Simulation summary

r2SCAN+rVV10 gives orthorhombic SnO [Pbcm] an elastic constant (C11) of 40.3 GPa, an elastic constant (C12) of 0.7 GPa, an elastic constant (C13) of 8.0 GPa, an elastic constant (C22) of 74.7 GPa, an elastic constant (C23) of 29.9 GPa and an elastic constant (C33) of 112 GPa. r²SCAN predicts that tetragonal SrPdCuGa2 [P4/nmm] has an absorption of a small sphere in water (400 to 700 nm) of 29 μm²/μm³ and an absorption of a small sphere in water (700 to 1350 nm) of 3.8 μm²/μm³. r2SCAN+rVV10 gives monoclinic MnTaS4 [P2/m] a log moment slope with log volume of 0.53 and a hydrostatic bulk modulus of 30.9 GPa. r²SCAN gives rhombohedral YSc2Au4In [R-3m] a unscreened plasma energy of free electrons of 3.22 eV, a least unscreened plasma energy over polarisations of 3.14 eV, a lowest plasmon of 12.08 eV, a plasmonic quality −ε1/ε2 at 633 nm of 0.43, a sunlight absorbed by an opaque piece of 39 % and a daylight through a 10 nm film of 31 %. r²SCAN predicts that Y3MgAl2 [P-3m1] has a unscreened plasma energy of free electrons of 2.69 eV, a least unscreened plasma energy over polarisations of 2.59 eV, a lowest plasmon of 12.87 eV, a sunlight absorbed by an opaque piece of 45 %, a daylight through a 10 nm film of 18 % and a width of hyperbolic range of 0.00 eV. r2SCAN+U predicts that trigonal Sr3CrTa2O9 [P-3m1] has a permittivity at 633 nm (ε1) of 2.6 and a permittivity at 633 nm (ε2) of 0.19. r2SCAN shifted to the HSE06 gap predicts that Th3AsN3 [R-3] has a refractive index at long wavelengths of 2.94, an electronic permittivity of 8.65, a refractive index at 589 nm of 3.08, a birefringence at long wavelengths of 0.044, a birefringence at 589 nm of 0.185 and an onset of direct absorption at 1 per μm of 1.10 eV. r²SCAN gives monoclinic La2Mg3Ni2Al [Cm] an energy of formation of -0.31 eV/atom.